GaAs in F-43m, Se on As's site at the Ga core of the 30° Shockley partial, Burgers vector 1/6⟨112⟩, line along ⟨110⟩, glide plane (111), core structure: glide set, with its core atoms paired along the line, one defect per 16.0 Å of line by HSE06 on r2SCAN geometries (remark: not checked against measurements) => most stable charge state at the dislocation core with the Fermi level at mid-gap 1 e, ground-state charge of the defect in bulk material away from the dislocation, E_F at the middle of the band gap 1 e
gallium interstitial in amorphous Zn2SiO4, Fermi level at mid-gap by DD-PBE0 on r2SCAN geometries (remark: not checked against measurements; a learned potential made the glass) => stable charge state q 3 e
Sn_i in Si-rich a-SiN:H with 13 at.% H, Fermi level at mid-gap by DD-PBE0 on r2SCAN geometries (remark: not checked against measurements; the glass is a bond-switching model; no lower charge was tried) => stable charge state q 0.00 e
silicon carbide in P63mc, no. 186, Ge substituting for Si at an a-type threading edge dislocation (TED), 4H polytype, Burgers vector 1/3⟨11-20⟩, line along [0001], glide plane (1-100), lowest core structure found, one defect per 10.1 Å of line by HSE06 on r2SCAN geometries (remark: not checked against measurements) => most stable charge state at the dislocation core with the Fermi level at mid-gap 0.00 e, ground-state charge of the defect in bulk material away from the dislocation, E_F at the middle of the band gap 0.00 e, +1/0 charge-state transition energy at the dislocation core, referenced to the bulk valence band edge 1.06 eV, 0/-1 charge-state transition energy at the dislocation core, referenced to the bulk valence band edge 1.61 eV
potassium interstitial in amorphous Ta3N5, Fermi level at mid-gap by DFT-r2SCAN (remark: not checked against measurements; a learned potential made the glass) => stable charge state q 1 e
Ni_i in Si-rich a-SiN:H with 13 at.% H, Fermi level at mid-gap by DFT-r2SCAN (remark: not checked against measurements; the glass is a bond-switching model) => stable charge state q 0.00 e
silicon in Fd-3m, no. 227, hafnium replacing silicon at the Frank partial dislocation bordering an inserted extra plane, Burgers vector 1/3⟨111⟩, line along ⟨110⟩, fault plane (111), core structure: 5/7 ring, with every atom fourfold, one defect per 15.4 Å of line by HSE06 on r2SCAN geometries (remark: not checked against measurements) => most stable charge state at the dislocation core with the Fermi level at mid-gap 0.00 e, ground-state charge of the defect in bulk material away from the dislocation, E_F at the middle of the band gap 0.00 e, +1/0 charge-state transition energy at the dislocation core, referenced to the bulk valence band edge 0.26 eV
germanium in Fd-3m, no. 227, Ge interstitial at the perfect screw dislocation, Burgers vector 1/2⟨110⟩, line along ⟨110⟩, core structure: glide set, reconstructed with a double period, one defect per 16.1 Å of line by HSE06 on r2SCAN geometries (remark: not checked against measurements; an electronic state is unsure) => thermodynamically stable defect charge state at the core, E_F at 48% of the band gap above the VBM 0.00 e, equilibrium charge state q in the bulk for E_F = E_VBM + 48% of E_g 0.00 e, charge transition level ε(+2/0) in the bulk, relative to the VBM 0.34 eV
indium(III) phosphide in F-43m, no. 216, Ga substituting for P at the P core of a 90° Shockley partial, Burgers vector 1/6⟨112⟩, line along ⟨110⟩, glide plane (111), core structure: glide set, with the double-period reconstruction, one defect per 16.7 Å of line by HSE06 on r2SCAN geometries (remark: not checked against measurements) => most stable charge state at the dislocation core with the Fermi level at mid-gap 0.00 e, ground-state charge of the defect in bulk material away from the dislocation, E_F at the middle of the band gap 0.00 e, 0/-1 charge-state transition energy at the dislocation core, referenced to the bulk valence band edge 0.75 eV, -1/-2 charge-state transition energy at the dislocation core, referenced to the bulk valence band edge 0.97 eV, charge transition level ε(+1/0) in the bulk, relative to the VBM 0.52 eV, charge transition level ε(0/-1) in the bulk, relative to the VBM 0.77 eV
carbon in Fd-3m, no. 227, 90° Shockley partial dislocation with an Li interstitial, Burgers vector 1/6⟨112⟩, line along ⟨110⟩, glide plane (111), core structure: glide set, with the double-period reconstruction, one defect per 10.1 Å of line by HSE06 on r2SCAN geometries (remark: not checked against measurements) => most stable charge state at the dislocation core with the Fermi level at mid-gap 1 e, ground-state charge of the defect in bulk material away from the dislocation, E_F at the middle of the band gap 1 e, +1/0 charge-state transition energy at the dislocation core, referenced to the bulk valence band edge 3.06 eV, 0/-1 charge-state transition energy at the dislocation core, referenced to the bulk valence band edge 4.19 eV, -1/-2 charge-state transition energy at the dislocation core, referenced to the bulk valence band edge 4.74 eV
an extra Li atom in amorphous TiSi2O6, Fermi level at mid-gap by r2SCAN+rVV10 on r2SCAN geometries (remark: not checked against measurements; a learned potential made the glass) => stable charge state q 1 e
aluminum arsenide in F-43m, no. 216, O substituting for As at the As core of a 30° Shockley partial, Burgers vector 1/6⟨112⟩, line along ⟨110⟩, glide plane (111), core structure: glide set, with its core atoms paired along the line, one defect per 16.1 Å of line by HSE06 on r2SCAN geometries (remark: not checked against measurements) => most stable charge state at the dislocation core with the Fermi level at mid-gap -1 e, ground-state charge of the defect in bulk material away from the dislocation, E_F at the middle of the band gap 1 e, charge transition level ε(+1/0) in the bulk, relative to the VBM 1.41 eV, charge transition level ε(0/-1) in the bulk, relative to the VBM 1.45 eV